Calculated properties

TiSnS4 (Imma) by PET-OMAD-S (machine-learned potential) -> bulk modulus B_0 42 GPa
As₅B₂In₄P (P1) by PBE+D4 (remark: doubtful: it includes the strain energy of another functional's geometry) -> energy relative to the composition-weighted average of In₂BAs₃ and In₂BP₃ in their Imm2 forms -5.951 meV/atom